{"compound": "perovskite BaZrO3 with 4 Hf for Zr in 8 formula units", "system": "one quasi-random cell, stress-free, space group P2/m, pseudocubic axes a ≤ b ≤ c", "method": "DFT (PBEsol)", "remark": "the same calculation in PBEsol on the r2SCAN+rVV10 structure missed its lab check; its symmetry isn't settled", "optical permittivity along a": 4.83, "optical permittivity along b": 4.83, "optical permittivity along c": 4.86}
{"compound": "perovskite SrZrO3 with 1 Ca substituting for Zr and 1 O vacancy per 8 formula units", "system": "minimum-energy configuration among those sampled, fully optimized, P1 symmetry, a ≤ b ≤ c in pseudocubic notation", "method": "DFT-LDA", "remark": "the same calculation in PBEsol on the r2SCAN+rVV10 structure missed its lab check", "optical permittivity along a": 4.50, "optical permittivity along b": 4.44, "optical permittivity along c": 4.49}
{"compound": "perovskite BaZrO3 with 1 Zn substituting for Zr and 1 O vacancy per 8 formula units", "system": "lowest-energy configuration found, zero stress, space group Cm, pseudocubic axes with a ≤ b ≤ c", "method": "DFT-LDA", "remark": "the same calculation in PBEsol on the r2SCAN+rVV10 structure missed its lab check", "optical permittivity along a": 4.87, "optical permittivity along b": 4.87, "optical permittivity along c": 4.81}
{"compound": "(001) MgO/ZnO superlattice in the rock-salt structure", "system": "1/1 cation-plane stacking, stress-free, P4/mmm, pseudocubic a ≤ b", "method": "PBEsol on r2SCAN+rVV10 geometries", "remark": "this method missed its lab check", "optical permittivity along a": 4.24, "optical permittivity along b": 4.24, "optical permittivity along c": 4.25}
{"compound": "perovskite CaTiO3 with 4 Ca replaced by La and 4 Ti by Sc in a supercell of 8 formula units", "system": "SQS, no configurational averaging, zero stress, space group: P1, pseudocubic axes: a ≤ b ≤ c", "method": "PBEsol on r2SCAN+rVV10 geometries", "remark": "this method missed its lab check", "optical permittivity along a": 5.40, "optical permittivity along b": 5.42, "optical permittivity along c": 5.46}
{"compound": "Zn/W co-substituted anatase TiO2 with 1 Zn and 1 W on the Ti sublattice per 16 f.u.", "system": "most stable arrangement identified, unstressed, Pmm2 (No. 25), ideal anatase frame with a ≤ b", "method": "PBEsol on r2SCAN+rVV10 geometries", "remark": "this method missed its lab check", "optical permittivity along a": 6.71, "optical permittivity along b": 6.64, "optical permittivity along c": 6.01}
{"compound": "anatase TiO2 with 1 W for Ti and 2 N for O in 16 formula units", "system": "lowest arrangement found, stress-free, space group Pm, the ideal anatase cell's axes a ≤ b", "method": "DFT-LDA", "remark": "the same calculation in PBEsol on the r2SCAN+rVV10 structure missed its lab check", "optical permittivity along a": 7.01, "optical permittivity along b": 7.35, "optical permittivity along c": 6.49}
{"compound": "rutile cell of 16 TiO2 formula units with substitution of 1 Ga for Ti and 1 Cl for O", "system": "lowest-energy arrangement identified, zero stress, space group Cm (No. 8), axes of the ideal rutile cell with a ≤ b", "method": "DFT-LDA", "remark": "the same calculation in PBEsol on the r2SCAN+rVV10 structure missed its lab check; the rutile cell can't hold a distortion that may lower it", "optical permittivity along a": 6.86, "optical permittivity along b": 6.86, "optical permittivity along c": 8.29}
{"compound": "perovskite BaZrO3 with 1 Ba for Zr and 1 O vacancy in 8 formula units", "system": "lowest arrangement found, stress-free, space group P1, pseudocubic axes a ≤ b ≤ c", "method": "DFT (PBEsol)", "remark": "the same calculation in PBEsol on the r2SCAN+rVV10 structure missed its lab check", "optical permittivity along a": 4.82, "optical permittivity along b": 4.87, "optical permittivity along c": 4.88}
{"compound": "a (100) superlattice of anatase TiO2 and ZrO2", "system": "2 and 2 cation planes in turn, stress-free, space group P2/c, the ideal anatase cell's axes", "method": "DFT (PBEsol)", "remark": "the same calculation in PBEsol on the r2SCAN+rVV10 structure missed its lab check", "optical permittivity along a": 5.59, "optical permittivity along b": 5.27, "optical permittivity along c": 5.15}
{"compound": "a (110) superlattice of perovskite SrTiO3 and SrZrO3", "system": "2 and 2 cation planes in turn, stress-free, space group Pc, pseudocubic axes a ≤ b", "method": "DFT (PBEsol)", "remark": "the same calculation in PBEsol on the r2SCAN+rVV10 structure missed its lab check", "optical permittivity along a": 5.26, "optical permittivity along b": 5.26, "optical permittivity along c": 4.95}
{"compound": "anatase TiO2 with 1 Nd for Ti and 1 Ta for Ti in 16 formula units", "system": "lowest arrangement found, stress-free, space group Pm, the ideal anatase cell's axes a ≤ b", "method": "DFT-LDA", "remark": "the same calculation in PBEsol on the r2SCAN+rVV10 structure missed its lab check", "optical permittivity along a": 6.40, "optical permittivity along b": 6.45, "optical permittivity along c": 5.81}
{"compound": "rutile cell of 16 TiO2 formula units with substitution of 1 Sb for Ti and 1 N for O", "system": "lowest-energy configuration found, zero stress, Fmm2, ideal rutile axes a ≤ b", "method": "DFT-LDA", "remark": "the same calculation in PBEsol on the r2SCAN+rVV10 structure missed its lab check", "optical permittivity along a": 7.21, "optical permittivity along b": 7.21, "optical permittivity along c": 8.70}
{"compound": "perovskite-phase SrHfO3 with 1 indium and 1 tantalum co-substituted for hafnium in every 8 formula units", "system": "most favorable arrangement found, cell and ions relaxed, space group P-1, referred to pseudo-cubic axes a ≤ b ≤ c", "method": "PBEsol on r2SCAN+rVV10 geometries", "remark": "this method missed its lab check", "optical permittivity along a": 4.46, "optical permittivity along b": 4.49, "optical permittivity along c": 4.47}
{"compound": "rock-salt (B1) MgO in which 2 Mg are replaced by Zr and 2 Mg are removed, per 16 formula units", "system": "most favorable arrangement found, cell and ions relaxed, space group C2/m, referred to pseudo-cubic axes a ≤ b ≤ c", "method": "DFT (PBEsol)", "remark": "the same calculation in PBEsol on the r2SCAN+rVV10 structure missed its lab check", "optical permittivity along a": 3.54, "optical permittivity along b": 3.52, "optical permittivity along c": 3.52}
{"compound": "a (111) superlattice of rock-salt SrO and BaO", "system": "3 and 1 cation planes in turn, stress-free, space group R-3m, pseudocubic axes a ≤ b ≤ c", "method": "PBEsol on r2SCAN+rVV10 geometries", "remark": "this method missed its lab check", "optical permittivity along a": 4.01, "optical permittivity along b": 4.01, "optical permittivity along c": 4.01}
{"compound": "perovskite-phase BaZrO3 with 1 indium and 1 niobium co-substituted for zirconium in every 8 formula units", "system": "most favorable arrangement found, cell and ions relaxed, space group P-1, referred to pseudo-cubic axes a ≤ b ≤ c", "method": "DFT-LDA", "remark": "the same calculation in PBEsol on the r2SCAN+rVV10 structure missed its lab check; its symmetry isn't settled", "optical permittivity along a": 4.95, "optical permittivity along b": 4.93, "optical permittivity along c": 4.99}